First-principles data

## bimolecular surface step between Ir(acac)* and O* on Ir(100) that yields Ir* + CH₃C(O)₂CHC(CH₃)O*, acac: acetylacetonate
r2SCAN+rVV10//rev-vdW-DF2 results
remark: the same calculation in rev-vdW-DF2 missed its lab check
reaction barrier referenced to the separately adsorbed reactants: 1.68 eV

## hexagonal La₂O₃, F_O–V_O, charge -2, spin 3/2, on the O site with 6 La at a mean 2.73 Å and the O site with 4 La at a mean 2.39 Å, about Cs symmetry, nucleus: F with 6 La at 2.64 to 2.96 Å and 1 O at 2.97 Å, part of the defect, 2.91 Å from the atom with the most spin
r2SCAN on HSE06 geometries results
remark: the ground state is unsure
site spin magnetisation (Voronoi-cell integration): 0.072 electrons

## Rh (space group Fm-3m, #225), cleavage fracture on a (111) plane decorated with Bi_Rh substitutional defects, Γ_Bi = 4.0 nm⁻² (1 per 4 primitive 2D cells), cell charge q = 0, cleaved between atomic planes spaced by 2.19 Å
r2SCAN+rVV10 on r2SCAN geometries results
remark: not checked against measurements
change in unrelaxed cleavage energy per Bi atom with respect to the pristine crystal: -1.84 eV
peak cohesive stress in unrelaxed cleavage, approximated by the stress at r2SCAN's peak-stress opening: 28.1 GPa
peak traction change Δσ_max/σ_max,0 relative to the pure crystal (estimated at the r²SCAN peak opening): -24.3 %

## corundum (Al₂O₃), Y_Al–Y_Al, charge +1, spin 1/2, about C1 symmetry, nucleus: Al with 6 O at 1.85 to 1.97 Å, 1.88 Å from the atom with the most spin
DFT-HSE06 results
e²qQ/h of ²⁷Al: 1.63 MHz
nuclear quadrupole coupling asymmetry η: 0.84
site spin magnetisation (Voronoi-cell integration): -0.006 electrons
atomic s spin population ρs (PAW sphere): -0.002 electrons
local p-channel spin population (PAW-sphere projection): -0.003 electrons
d contribution to the site's PAW-sphere spin magnetisation: -0.001 electrons

## interstitial O in amorphous In-Ga-Zn oxide (In:Ga:Zn = 4:1:1), at a site where it rests at charge 0 as a peroxide ion, with O bonded to In at 2.32 Å, In at 2.35 Å, Zn at 2.49 Å, and O bonded to In at 2.24 Å, In at 2.27 Å, In at 2.62 Å
DFT-r2SCAN results
remark: a learned potential made the glass; not checked against measurements, and a related check on crystals missed; one site in one model; includes a lasting rearrangement of the glass
(0/2-) thermodynamic transition level above the valence band edge: 0.82 eV

## zinc-blende GaP (space group F-43m, #216), N_P–V_Ga, charge -1, spin 1, about C3v symmetry, nucleus: P with 4 Ga at 2.36 to 2.39 Å, 3.93 Å from the atom with the most spin, mean of 6 alike
PBEsol on HSE06 geometries results
remark: the isotropic part lacks core polarization; in a test radical the isotropic part was over 25% off the all-electron value
isotropic ³¹P hyperfine coupling constant: 13.9 MHz
b(³¹P) (A∥ = a + 2b): 8.21 MHz

## the aqueous conversion of [Ti(C6H4O2)(H2O)4]⁺ (octahedral, doublet, ligand bound by 2 phenolic O) to [Ti(C6H5O2)(OH)(H2O)4]⁺ (octahedral, doublet, ligand bound by 1 phenolic O, protonated at phenolic O), balanced by liquid water; ligand, in any protonation state: catecholate
PBE0-D3(BJ)/SMD//B3LYP-D4 with no outer waters results
remark: not checked against measurements
standard Gibbs energy change (ΔG°, 25 °C): 10.2 kJ/mol

## zinc-blende AlP (space group F-43m), Ca on Al's site
r2SCAN with HSE06 band edges + a polaron self-interaction correction results
remark: may be too deep; a charge may not be stable; this method missed its lab check
(0/-) thermodynamic transition level above the valence band edge: 0.78 eV
(0/-) thermodynamic transition level below the conduction band edge: 1.50 eV

## hydroxylated monoclinic HfO2(-111), with 2.3 terminal OH, 2.3 bridging OH and 2.3 H2O per nm², C atom (in C4H12NSi; bonded to 3 H and C; one of 2 alike) of the adsorbed product of the step O-H* + SiH2(NEt2)2 → O-SiH2(NEt2)* + HNEt2, coverage 0.76 per nm²
HSE06 ΔSCF on r2SCAN+rVV10 geometries results
remark: its lab check passed, but had no case like this; the product may have lower forms
C 1s core ionization energy (relative to the vacuum level of the surface with no adsorbate, calibrated using one experimental peak): 289.80 eV

## short-circuited Mo(110)/Pca2_1-Hf₀.₅Zr₀.₅O₂(001)/Mo(110) heterostructure, 8 cation layers thick, ordered cation sublattice, bcc Mo matched to the film's in-plane cell, single-domain model with abrupt interfaces, polarization taken relative to cubic fluorite, Ta-substituted first electrode plane at the top interface, polarization pointing toward that interface
LDA on r2SCAN+rVV10 geometries results
remark: not checked against measurements
electric field across the film thickness (negative when opposing the polarisation): -1.7 MV/cm

## amorphous In-Ga-O with In:Ga = 1:2, O atom (neighbours Ga at 1.80 Å (which has 4 O), Ga at 1.83 Å (4 O), In at 2.22 Å (4 O); 3.0 Å from the defect) at an O vacancy (charge 0; the missing O was bonded to 1 In and 3 Ga; nearest metals In at 1.8 Å, Ga at 1.9 Å, Ga at 2.3 Å, Ga at 2.3 Å and Ga at 3.2 Å), 1 eV smearing, energy calibration from the experimental ZnO peak position
r2SCAN with a full core hole results
remark: such values missed their lab check; a learned potential made the glass
onset energy of the oxygen K-edge NEXAFS spectrum at the 0.25 Mb level: 532.20 eV
O K-edge XAS centroid (528–548 eV): 539.02 eV
O K-edge XAS peak position (1st of 4 peaks): 534.3 eV
O K-edge absorption peak energy (2nd of 4 peaks): 536.7 eV
energy of the 3rd of 4 absorption maxima at the oxygen K edge: 541.1 eV
location of the 4th of 4 maxima in the O K-edge absorption cross-section: 546.6 eV

## Si-I, Au at a substitutional site neighboring interstitial vanadium, charge 0, spin 1, about C3v symmetry, nucleus: V with 9 Si at 2.46 to 2.75 Å and 1 Au at 2.58 Å, part of the defect and with the most spin
PBEsol on HSE06 geometries results
site spin magnetisation (Voronoi-cell integration): 1.338 electrons

## cleavage of the Si–O bond by aqueous F⁻ in the SiF₃-OSi(OH)₃ cluster model of SiO₂, associative attack at 1 molar etchant, with 4 more water molecules included explicitly
PBE0-D3(BJ)/SMD//B3LYP-D4 results
remark: this method missed its lab check
ΔG‡(25 °C, largest rise from reactants or any earlier minimum): 44.4 kJ/mol
log10 of the per-bond transition state theory rate in s⁻¹ at 25 °C in 1 M etchant: 5.0

## AlSb (F-43m) with Si replacing 3.12% of the Al atoms (5.4×10²⁰ cm⁻³), periodically repeated neutral impurity, at the pure host's r2SCAN+rVV10 lattice constants, SOC not included
LAK on r2SCAN geometries results
remark: not checked against measurements; its carriers are neither clearly free nor bound
position of the L conduction-band minimum relative to Ec before doping: 0.216 eV
height of the zone-center valley above the bottom of the conduction band in the pure host: 0.706 eV

## restructured low-cristobalite SiO₂(101) carrying NH₂, after uptake of 1.2 HF nm⁻², 1.63 nm^2 surface supercell
r2SCAN+rVV10 results
remark: the surface is metastable, as it has a lower form
number of back bonds broken in the simulation cell: 0

## single calcium adatom on suspended monolayer SnS₂ (1T polytype) without defects
HSE06+rVV10 on r2SCAN+rVV10 geometries results
remark: the same calculation in r2SCAN+rVV10 missed its lab check; a lower state that displaces an atom of the sheet isn't counted
depth of the deepest binding site below the free-atom energy (positive if bound): 3.80 eV

## (0001) face of beta-Si₃N₄ bearing 6.0 NH₂ and 6.0 NH species per square nanometre, C atom (in C5H5Ni; bonded to H, 2 C and Ni; one of 2 alike) of the adsorbed product of the step N-H* + NiCp2 → N-Ni(C5H5)* + CpH, adsorbed at a surface density of 0.67 × 10¹⁴ per cm²
HSE06 ΔSCF on r2SCAN+rVV10 geometries results
remark: its lab check passed, but had no case like this; the product may have lower forms
C 1s core ionization energy (relative to the vacuum level of the surface with no adsorbate, calibrated using one experimental peak): 287.47 eV

## aqueous-phase Si–N bond cleavage by H2O in the silicon nitride model cluster Si(NH₂)₃-NH₂, 1 extra explicit H2O, pure water, associative mechanism
PBE0-D3(BJ)/SMD//B3LYP-D4 results
remark: this method missed its lab check; ωB97M-V's Si-N barriers are far below those from measured etch rates
ΔG‡(25 °C, largest rise from reactants or any earlier minimum): 83.7 kJ/mol
log10 of the reaction rate per bond in 1/s from the Eyring equation for pure water at 25 °C: -1.9

## gas-phase dissociation Mg(SiMe3)Cl⁺ → Mg(SiMe3)⁺ + Cl
ωB97M-V//ωB97X-D3(BJ) results
remark: not checked against measurements
energy of dissociation at 0 K: 2.59 eV

## pre-reaction complex of the gas-phase ligand exchange MoO₂I₂ + Al(C₂H₅)₃ → MoO₂(C₂H₅)I + Al(C₂H₅)₂I, spin singlet
ωB97X-D3(BJ) results
r(Mo–I) of the scissile bond: 2.55 Å
Mo–I Mayer BO (bond cleaved in the reaction): 1.20
r(Al–C) of the scissile bond: 1.98 Å
Al–C Mayer BO (bond cleaved in the reaction): 1.00
Mo–C distance (bond formed in the reaction): 3.81 Å
Mayer bond order of the Mo–C bond formed in the reaction: 0.00

## N-substituted 4H-SiC (P63mc, dopant concentration 3.8×10²⁰ cm⁻³, 0.781% of Si positions), charge-neutral periodic doping, quasicubic site bonded to 4 carbon atoms, cell fixed to the undoped r2SCAN lattice, dopant site symmetry m, no spin-orbit interaction
DFT-r2SCAN results
remark: not checked against measurements; another form is close in energy, and other methods may prefer it
calculated VBM-referenced mean energy of the in-gap impurity band (IB) for majority spin: 0.95 eV
calculated energy of the in-gap impurity band bottom in the majority-spin channel with respect to the valence band edge: 0.83 eV
calculated energy from the top of the valence band to the top of the majority-spin impurity band within the bandgap: 1.02 eV
majority-spin in-gap impurity band (IB) filling factor: 100 %
in-gap IB weight on N (majority spin, ↑): 35 %
projection of the spin-up (majority) in-gap impurity band onto the atoms adjacent to N: 31 %

## Rh substituting for one Pt atom in the first layer of the Pt(111) surface
r2SCAN+rVV10 on rescaled rev-vdW-DF2 geometries results
remark: the same calculation in rev-vdW-DF2 missed its lab check on pure metals
substitution energy of Rh for Pt relative to bulk Rh and bulk Pt: 0.36 eV
segregation energy E_seg with respect to the same type of site at a depth of 4.6 Å (negative if this site is favoured): 0.43 eV

## vitreous GeSe₂, one He atom, at one cell's bottleneck, in a ring of 10 Ge and 10 Se atoms, centred 2.5 Å from the nearest atom of the undisturbed glass, closest contact He to Se 2.70 Å
PBE0-D3(BJ) on r2SCAN+rVV10 geometries results
remark: not checked against measurements; a learned potential made the glass
energy barrier for permeation from the gas phase to the highest saddle point on the most favourable path through the glass: 0.17 eV
Ea for diffusion (highest transition state on the easiest route through the glass vs. the most stable site): 0.21 eV

## gaseous SnCl2Br, name: bromodichlorotin
binary-encounter-Bethe (BEB) theory on Hartree-Fock orbitals with an ωB97M-V threshold results
remark: this method missed its lab check
maximum total ionisation cross section by electron impact: 13.4 Å²